First-principles data

| formula | space group | method | average volume per atom [Å^3/atom] |
|---|---|---|---|
| SrTiB4 | No. 65 | PET-OMat-S (machine-learned potential) | 10.9 |